First-principles data

[r2SCAN+rVV10] Mg2 Mn1 O3 (C2/m): calculated max. energy gap near E_F = 2.552 eV, calculated energy separation between the highest filled and lowest empty states = 2.552 eV
[r2SCANh] Fe1 O4 S1 (Pmn21), neutral O-site vacancy (VO) (site 1 of 3), 24 atoms per supercell (remark: not the ground state): calculated max. energy gap near E_F = 2.736 eV, calculated energy separation between the highest filled and lowest empty states = 2.736 eV, net magnetic moment of the simulation cell (spin only) = 16 μ_B, largest on-site spin moment = 3.631 μ_B